Calculated properties

α-cristobalite SiO2(101) surface with 4.9 single silanol groups per nm², Hf atom (in Cl3GaHHfO2; bonded to O and 3 Cl, and to O of the surface) of the adsorbed product of the step Ga-O-H* + HfCl4 → Ga-O-HfCl3* + HCl (earlier: GaMe3 binds at O-H and loses Me as CH4, then H2O replaces the grafted group's Me with OH, releasing CH4 (twice)), adsorbed at an areal density of 0.61/nm² | PBEsol ΔSCF on r2SCAN+rVV10 geometries (remark: not checked against measurements; the product may have lower forms; less sure for a transition metal in a compound) | Hf 4f7/2 BE shift from Hf with 4 bonded Cl neighbors in HfCl4 vapor: -1.64 eV